With r²SCAN, we obtain for an extra Zr atom in amorphous Ru50Zr50 (relaxed from the largest voids, mean over sites) (remark: a learned potential made the glass) a Bader charge of Zr (at the easiest hop's saddle) of 1.03 e, a Bader volume of Zr (at the easiest hop's saddle) of 16.2 Å³, a magnetic moment of Zr (at the easiest hop's saddle) of 0 μB and a distance from Zr to its nearest atom (at the easiest hop's saddle) of 2.48 Å.